DFT results

C18H48GeSi3Sn (R3)
functional: r2SCAN+rVV10
m_e* (DOS): 0.94 m_0
N_C (300 K): 2.3e+19 per cm³
energy separation to the next conduction band: 0.49 eV
hole effective mass m_h*: 15 m_0
density of states effective mass of holes: 11 m_0
effective valence band density of states (300 K): 8.6e+20 per cm³